compound	system	functional	remark	vacuum-referenced highest occupied level of the reacted slab once any volatile product has desorbed [eV]	lowest unoccupied orbital energy of the slab on the vacuum scale after the step, once any gaseous product has left [eV]	μ_after − μ_before for the surface in this step (per cell, outward component, without any gaseous product) [e Å]
amorphous SiO2 with a surface OH density of 4.1 nm⁻²	reaction O-H* + SiMe2Cl2 → O-SiMe2Cl* + HCl (first ligand exchange), 1.45 nm² supercell	r2SCAN+rVV10	one patch of a glass that a learned potential made	-7.56	-1.55	0.29